First-principles data

Formula	Symmetry	System	Functional	Remark	Result
ordered Hf0.5Zr0.5O2	P2_1, #4	point defect La_Zr, atomically ordered alloy	HSE06	a charge may not be stable; not checked against measurements	zero phonon line (electron capture at charge 0) 5.01 eV; relaxation energy (electron capture at charge 0) 1.52 eV; mean phonon energy (electron capture at charge 0) 72 meV; lower bound on the Huang Rhys factor (electron capture at charge 0) 21.2; classical barrier to nonradiative capture (electron capture at charge 0) 2.00 eV; emission peak if radiative (electron capture at charge 0) 3.48 eV
bixbyite In2O3	-	substitutional vanadium impurity at the In site, 24d Wyckoff site with 6 oxygen neighbors, average site–O distance 2.19 Å	HSE06	this method missed its lab check on levels	zero phonon line (hole capture at charge +1) 1.55 eV; relaxation energy (hole capture at charge +1) 1.03 eV; mean phonon energy (hole capture at charge +1) 66 meV; lower bound on the Huang Rhys factor (hole capture at charge +1) 15.6; classical barrier to nonradiative capture (hole capture at charge +1) 0.07 eV
3C-SiC	F-43m	Cd on C's site	DD-RSH-CAM	a lower state may be missing	zero phonon line (electron capture at charge +3) 1.25 eV; relaxation energy (electron capture at charge +3) 0.16 eV; emission peak if radiative (electron capture at charge +3) 1.09 eV; emission width at 300 K (electron capture at charge +3) 0.21 eV
zinc-blende CdS	F-43m	P on S's site	DD-RSH-CAM	a charge may not be stable; this method missed its lab check on levels	zero phonon line (electron capture at charge 0) 1.46 eV; relaxation energy (electron capture at charge 0) 0.50 eV; mean phonon energy (electron capture at charge 0) 24 meV; lower bound on the Huang Rhys factor (electron capture at charge 0) 20.6; classical barrier to nonradiative capture (electron capture at charge 0) 0.46 eV; emission peak if radiative (electron capture at charge 0) 0.96 eV